Simulation summary

crystal & symmetry & system & functional & remark & E − E(most stable terrace site) [eV] \\
\hline
ruthenium metal & P63/mmc, No. 194 & N atom adsorption on the (0001) surface, (01-19) vicinal slab, no reconstruction, alternating A/B steps, avg. terrace width 10.5 Å, coverage: 1 N per 8.1 Å of step, site: B step (close-packed, triangular microfacet), coordination: 2 Ru (edge) & RPBE on rescaled PBEsol geometries & not checked against measurements & 0.32 \\
Cu & Fm-3m & adsorbed atomic H on the (100) surface, unreconstructed, with the step along [011], on the vicinal (9 -1 1) surface with terraces 11.4 Å wide, one H per 7.6 Å of step, with H at the step, bonded to 2 Cu of the step's edge and 2 Cu of the terrace & PBEsol & not checked against measurements & 0.07 \\
platinum & Fm-3m, No. 225 & H atom adsorption on the (111) surface, non-reconstructed (332) vicinal, 12.8 Å terraces separated by close-packed type-B steps with triangular microfacets, H at the step in 2-fold coordination with edge Pt, H–H spacing 8.3 Å along the step & PBEsol & not checked against measurements & -0.04 \\